DFT results

Sb incorporated on the B sublattice in cubic boron arsenide (in its lowest form at each charge) was studied in r2SCAN (remark: not checked against measurements), where its double donor level (+2/+1) above Ev equals 0.61 eV, its pressure coefficient of the (+2/+1) charge transition level with respect to the valence band edge equals -1 meV/GPa and its d(EC − ET)/dp, +2/+1 level equals -6 meV/GPa.